{"formula": "WMoSe4", "sg": "Pmmn", "case": "sheet, 5 layers", "xc": "PBE+D3(BJ)", "nearest-neighbor distance averaged over all atoms [Å]": 2.530, "geometric thickness (center to center of the outermost atoms) [Å]": 28.93, "avg. interlayer spacing [Å]": 6.393}
{"formula": "TiHfCN(110) surface", "sg": "P4/mmm", "case": "8.9 Å film", "xc": "DFT-PBE", "nearest-neighbor distance averaged over all atoms [Å]": 2.142, "extent of the slab's atomic coordinates along the surface normal [Å]": 6.728, "shortest nearest-neighbor distance [Å]": 2.033}
{"formula": "KScSTe(11-20) surface", "sg": "R3m", "case": "4.1 Å film", "xc": "DFT-PBE", "nearest-neighbor distance averaged over all atoms [Å]": 2.731, "extent of the slab's atomic coordinates along the surface normal [Å]": 2.927, "shortest nearest-neighbor distance [Å]": 2.438}
{"formula": "Pt2GeSi", "sg": "Pmn21", "case": "(100) surface, 3.7 Å film", "xc": "DFT-PBE", "nearest-neighbor distance averaged over all atoms [Å]": 2.471, "extent of the slab's atomic coordinates along the surface normal [Å]": 2.999, "shortest nearest-neighbor distance [Å]": 2.434}
{"formula": "antimony", "case": "(11-20) slab, about 11 Å thick, with Bi for the outermost Sb", "xc": "DFT-PBEsol", "nearest-neighbor distance averaged over all atoms [Å]": 2.913, "geometric thickness (center to center of the outermost atoms) [Å]": 8.531, "distance from a substituent to the closest unsubstituted atom of the slab [Å]": 3.024}
{"formula": "VNi2", "case": "(010) slab, about 7 Å thick, with Cr for the outermost V", "xc": "DFT-PBE", "nearest-neighbor distance averaged over all atoms [Å]": 2.464, "geometric thickness (center to center of the outermost atoms) [Å]": 5.252, "distance from a substituent to the closest unsubstituted atom of the slab [Å]": 2.457}
{"formula": "Tl2ZnGeSe4", "sg": "I-42m", "case": "(100) surface, 4.0 Å film", "xc": "DFT-PBEsol", "nearest-neighbor distance averaged over all atoms [Å]": 2.600, "extent of the slab's atomic coordinates along the surface normal [Å]": 2.531, "shortest nearest-neighbor distance [Å]": 2.384}
{"formula": "AgAl", "sg": "P2/m", "case": "(100) surface, 8.6 Å film", "xc": "DFT-PBE", "nearest-neighbor distance averaged over all atoms [Å]": 2.678, "extent of the slab's atomic coordinates along the surface normal [Å]": 6.987, "shortest nearest-neighbor distance [Å]": 2.636}
{"formula": "rutile-type silicon dioxide(001) surface", "case": "5.4 Å film", "xc": "DFT-PBE", "nearest-neighbor distance averaged over all atoms [Å]": 1.685, "shortest nearest-neighbor distance [Å]": 1.685}
{"formula": "ordered In0.25Ga0.75As0.25P0.25Sb0.5(010) surface", "sg": "Cm", "case": "6.3 Å film", "xc": "DFT-PBEsol", "nearest-neighbor distance averaged over all atoms [Å]": 2.473, "extent of the slab's atomic coordinates along the surface normal [Å]": 4.914, "shortest nearest-neighbor distance [Å]": 2.332}
{"formula": "ordered NiGe0.5Si0.5(001) surface", "sg": "P2_1/m", "case": "11.3 Å film", "xc": "DFT-PBEsol", "nearest-neighbor distance averaged over all atoms [Å]": 2.287, "extent of the slab's atomic coordinates along the surface normal [Å]": 10.21, "shortest nearest-neighbor distance [Å]": 2.250}
{"formula": "HfSn3Se8", "sg": "P-3m1", "case": "sheet, 2 layers", "xc": "PBE+D3(BJ)", "nearest-neighbor distance averaged over all atoms [Å]": 2.700, "geometric thickness (center to center of the outermost atoms) [Å]": 9.276, "avg. interlayer spacing [Å]": 6.064}